| Formula | Symmetry | Case | Functional | Remark | Result |
|---|---|---|---|---|---|
| CdCsCl2Br | P4/mmm | V_Cs^{0}, 40 atoms/cell | DD-RSH-CAM | doubtful | cell spin magnetic moment 1 μ_B |
| H2CuSeO5 | P-1 | V_H^{0} (site 2 of 2), 36 atoms/cell | DFT-HSE06 | - | calculated E_gap (HOMO-LUMO) 1.716 eV; cell spin magnetic moment 3 μ_B; maximum local spin moment 0.870 μ_B |